Computed values

## Cu (copper) in Fm-3m, Mg-S complex formed by replacing two Cu atoms with one Mg and one S, cell with 108 lattice sites, actual separation 4.40 Å, nominal site separation 4.37 Å, 2 mutual host neighbours
RPBE on rescaled r2SCAN geometries results
remark: the same calculation in r2SCAN missed its lab check on indium's pairs in Cu and Ag
E_b (positive if bound): 0.015 eV